Simulation summary

We ran PET-MAD-S 1.6 (machine-learned potential) on tetragonal InGaP2 (space group P4/mmm) and found that its mixing energy relative to InP and GaP in the Fm-3m structure is 50.12 meV atom⁻¹. We ran HSE06 on cubic InGa3P4 (space group Pm-3m) (remark: doubtful: the cell and its end members may not have kept one structure) and found that its mixing energy relative to InP and GaP in the Fm-3m structure is 44.01 meV atom⁻¹.